Simulation summary

Tetrakis(dimethylamido)titanium adsorbed on a full inhibitor layer of bis(dimethylamino)dimethylsilane (bound by SiMe2(NMe2)2 + H* → SiC4H12N* + C2H7N; 2.1 per nm²) on a-SiO₂ with an OH site density of 4.1 sites/nm² (simulation cell cross-section 1.45 nm²) was studied in rev-vdW-DF2//r2SCAN+rVV10 (remark: not checked against measurements; one patch of a glass that a learned potential made; the slab has a lower form), where its E_ads of the molecule (negative = bound) equals -0.63 eV.
(1-ethyl-1,4-cyclohexadiene)(ethylbenzene)ruthenium adsorbed on a full inhibitor layer of acetylacetone (enol) (bound by Hacac → C5H7O2* + ½ H2; 2.5 per nm²), less one molecule per cell, on bare Ru(0001) (1.57 nm² cell) was studied in optB88-vdW//r2SCAN+rVV10 (remark: not checked against measurements), where its E_ads of the molecule (negative = bound) equals -1.35 eV.
Tetrakis(dimethylamido)hafnium adsorbed on a full inhibitor layer of aniline (bound by aniline → C6H6N* + ½ H2; 2.0 per nm²) on bare W(110) (1.48 nm² cell) was studied in optB88-vdW//r2SCAN+rVV10 (remark: not checked against measurements; its electronic state is in doubt), where its E_ads of the molecule (negative = bound) equals -1.12 eV.
MoO2Cl2 adsorbed on a full inhibitor layer of butanal (bound by butanal + H* → C4H9O*; 3.0 per nm²) on hydroxylated (1̄11) surface of monoclinic ZrO₂, with 4.5 bridging OH groups per nm² (simulation cell cross-section 1.33 nm²) was studied in optB88-vdW//r2SCAN+rVV10 (remark: not checked against measurements; it binds more strongly between the inhibitors), where its E_ads of the molecule (negative = bound) equals -1.30 eV.
Within rev-vdW-DF2//r2SCAN+rVV10, dichlorobis(cyclopentadienyl)hafnium adsorbed on a full inhibitor layer of aniline (bound by aniline + OH* → C6H6N* + H2O; 4.2 per nm²) on a-HfO₂ with an OH site density of 6.7 sites/nm² (simulation cell cross-section 1.19 nm²) (remark: not checked against measurements; one patch of a glass that a learned potential made) is found to have an E_ads of the molecule (negative = bound) of -0.63 eV.
Acetic acid adsorbed on AlN(0001) slab in which three of every four top aluminum atoms carry NH₂ and the fourth carries NH₃ (simulation cell cross-section 1.00 nm²) was studied in r2SCAN+rVV10 (remark: not checked against measurements; the polar slab has an unscreened field), where its E_ads of the molecule (negative = bound) equals -0.63 eV.
MoO2Cl2 adsorbed on a full inhibitor layer of bis(dimethylamino)dimethylsilane (bound by SiMe2(NMe2)2 → SiC4H12N* + C2H6N*; 1.1 per nm²), less one molecule per cell, on TiN (100), bare (simulation cell cross-section 1.78 nm²) was studied in rev-vdW-DF2//r2SCAN+rVV10 (remark: not checked against measurements; its electronic state is in doubt), where its E_ads of the molecule (negative = bound) equals -4.42 eV.
HfCl4 adsorbed on a full inhibitor layer of pivalic acid (bound by tBuCOOH + NH2* → C5H9O2* + NH3; 3.4 per nm²), less one molecule per cell, on a-Si₃N₄ with an areal density of 4.3 per nm² for NH₂ and 4.3 per nm² for NH (simulation cell cross-section 1.16 nm²) was studied in optB88-vdW//r2SCAN+rVV10 (remark: not checked against measurements; one patch of a glass that a learned potential made; the slab has a lower form), where its E_ads of the molecule (negative = bound) equals -1.34 eV.
Within ωB97M-V//r2SCAN+rVV10, H2 adsorbed on amorphous WO3 with 4.1 OH per nm² (a model of tungsten's native oxide) (1.46 nm² cell) (remark: not checked against measurements; one patch of a glass that a learned potential made) is found to have an E_ads of the molecule (negative = bound) of -0.10 eV.
Within r2SCAN+rVV10, bis(cyclopentadienyl)cobalt adsorbed on Cu2O(100) with 5.6 bridging OH per nm² (a model of copper's native oxide) (1.43 nm² cell) (remark: not checked against measurements) is found to have an E_ads of the molecule (negative = bound) of -0.79 eV.
Tricarbonyl(trimethylenemethane)ruthenium adsorbed on a full inhibitor layer of pyridine (bound by pyridine → C5H4N* + ½ H2; 4.6 per nm²), less one molecule per cell, on Mo(110) (clean surface) (simulation cell cross-section 1.54 nm²) was studied in r2SCAN+rVV10 (remark: not checked against measurements), where its E_ads of the molecule (negative = bound) equals -0.58 eV.
MoO2Cl2 adsorbed on a full inhibitor layer of (dimethylamino)trimethylsilane (bound by SiMe3(NMe2) + H* → SiC3H9* + C2H7N; 3.9 per nm²), less one molecule per cell, on amorphous Ta2O5 with 4.7 OH per nm² (1.27 nm² cell) was studied in HSE06-D3(BJ)//r2SCAN+rVV10 (remark: not checked against measurements; one patch of a glass that a learned potential made; the slab has a lower form), where its E_ads of the molecule (negative = bound) equals -0.90 eV.
Within r2SCAN+rVV10, MoOF4 adsorbed on Co(0001) (clean surface) (simulation cell cross-section 0.84 nm²) (remark: the adsorbed molecule has a nearly broken bond) is found to have an E_ads of the molecule (negative = bound) of -1.82 eV.
Within optB88-vdW//r2SCAN+rVV10, (cyclopentadienyl)tris(dimethylamido)hafnium adsorbed on a full inhibitor layer of 3-hexyne (bound by hexyne → C6H9* + ½ H2; 2.7 per nm²) on Cu(111) (clean surface) (simulation cell cross-section 1.48 nm²) (remark: not checked against measurements; the inhibitors move aside, over an unknown barrier) is found to have an E_ads of the molecule (negative = bound) of -1.08 eV.
Within r2SCAN+rVV10, tricarbonyl(trimethylenemethane)ruthenium adsorbed on a full inhibitor layer of ethanol (bound by EtOH + OH* → C2H5O* + H2O; 5.4 per nm²), less one molecule per cell, on a-Al₂O₃ with an OH site density of 7.2 sites/nm² (simulation cell cross-section 1.11 nm²) (remark: not checked against measurements; one patch of a glass that a learned potential made; the slab has a lower form) is found to have an E_ads of the molecule (negative = bound) of -0.75 eV.
Within rev-vdW-DF2//r2SCAN+rVV10, MoO2Cl2 adsorbed on TiC (100), bare (simulation cell cross-section 1.21 nm²) (remark: not checked against measurements) is found to have an E_ads of the molecule (negative = bound) of -3.27 eV.
Within optB88-vdW//r2SCAN+rVV10, MoCl5 adsorbed on a full inhibitor layer of butylphosphonic acid (bound by BuPO3H2 + OH* → PC4H10O3* + H2O; 3.4 per nm²) on amorphous TiO2 with 4.1 OH per nm² (1.46 nm² cell) (remark: not checked against measurements; one patch of a glass that a learned potential made) is found to have an E_ads of the molecule (negative = bound) of -0.96 eV.
Within optB88-vdW//r2SCAN+rVV10, HfCl4 adsorbed on a full inhibitor layer of trimethoxy(propyl)silane (bound by Si(nPr)(OMe)3 → SiC6H15O3* + ½ H2; 1.8 per nm²), less one molecule per cell, on bare Pt(111) (1.67 nm² cell) (remark: not checked against measurements) is found to have an E_ads of the molecule (negative = bound) of -2.26 eV.